First-principles data

We ran ωB97X-D3(BJ) on the entrance-channel complex of the gas-phase WCl5 + PH3 → W(PH2)Cl4 + HCl protolysis (total electron spin 1/2) and found that its tungsten–chlorine distance for the bond that the reaction cleaves is 2.27 Å, its W-Cl Mayer bond order (bond broken by the reaction) is 1.14, its hydrogen–phosphorus distance for the bond that the reaction cleaves is 1.41 Å, its H-P Mayer bond order (bond broken by the reaction) is 0.95, its r(W–P) for the bond made in the reaction is 2.54 Å and its W–P Mayer BO (bond made in the reaction) is 0.67.